Task: estimate the r2SCAN+rVV10 result for one He atom in hydrogenated amorphous silicon nitride (a-SiN:H, 20 at.% H, Si$_{44}$N$_{62}$H$_{26}$ supercell) (TS, bottleneck of a single cell, ring of 8 Si + 8 N, center 1.79 Å from nearest unperturbed host atom, min. contact He–H 1.99 Å) (remark: the glass is a bond-switching model).
Answer: Bader charge of He -0.04 e, largest displacement of an atom of the glass 0.34 Å and strain energy of the glass 0.14 eV

Task: estimate the r2SCAN+rVV10 result for one He atom in amorphous Si$_{4}$O$_{5}$N$_{2}$ network (TS at one cell's bottleneck, 6 Si/1 N/5 O ring, center 2.13 Å from nearest undisplaced glass atom, min. contact He–O 2.27 Å) (remark: a learned potential made the glass).
Answer: Bader charge of He -0.02 e, largest displacement of an atom of the glass 0.16 Å and strain energy of the glass 0.06 eV

Task: estimate the r2SCAN (VASP) result for interstitial He at the extrinsic stacking fault on (111) in Ge (Fd-3m) (charge 0).
Answer: Bader charge of He (on the lowest site in or beside the fault) -0.1 e, shortest He-Ge distance (on the lowest site in or beside the fault) 2.664 Å, Bader charge of He (far from the fault) -0.1 e, shortest He-Ge distance (far from the fault) 2.505 Å and relaxation volume (far from the fault) 4.3 Å³

Task: estimate the r2SCAN+rVV10 result for one He atom in amorphous Nb$_{2}$O$_{5}$ network (most stable site in a single supercell, center 3.05 Å from the nearest unperturbed host atom, shortest guest–host distance d(He–O) = 3.06 Å, static) (remark: a learned potential made the glass).
Answer: Bader charge of He -0.01 e, largest displacement of an atom of the glass 0.01 Å and strain energy of the glass 0.00 eV

Q: What does r2SCAN (VASP) give for the He interstitial at the (6,2) double Shockley stacking fault on the (0001) plane in SiC (silicon carbide) (P6$_{3}$mc, No. 186) (4H stacking, Zhdanov indices ordered towards the Si face, total charge 0 e)?
A: The Bader charge of He (on the lowest site in or beside the fault) is -0.1 e, the shortest He-Si distance (on the lowest site in or beside the fault) is 1.943 Å, the Bader charge of He (far from the fault) is -0.1 e, the shortest He-Si distance (far from the fault) is 2.010 Å and the relaxation volume (far from the fault) is 3.4 Å³.

Task: estimate the r2SCAN+rVV10 result for one He atom in amorphous HfO$_{2}$ network (saddle-point configuration at one amorphous cell's Hf3O3 ring bottleneck, nearest atom 1.62 Å from the center in the gas-free matrix, minimum penetrant–matrix distance He–O 1.94 Å) (remark: a learned potential made the glass).
Answer: Bader charge of He -0.04 e, largest displacement of an atom of the glass 0.38 Å and strain energy of the glass 0.57 eV

Q: What does r2SCAN+rVV10 give for one He atom in amorphous TiO$_{2}$ network (most stable site in a single supercell, center 2.49 Å from the nearest unperturbed host atom, shortest guest–host distance d(He–O) = 2.52 Å, static) (remark: a learned potential made the glass)?
A: The Bader charge of He is -0.02 e, the largest displacement of an atom of the glass is 0.06 Å and the strain energy of the glass is 0.01 eV.

Q: What does r2SCAN+rVV10 give for one He atom in amorphous Al$_{2}$O$_{3}$ network (most stable site in a single supercell, center 2.54 Å from the nearest unperturbed host atom, shortest guest–host distance d(He–O) = 2.58 Å, static) (remark: a learned potential made the glass)?
A: The Bader charge of He is -0.03 e, the largest displacement of an atom of the glass is 0.04 Å and the strain energy of the glass is 0.01 eV.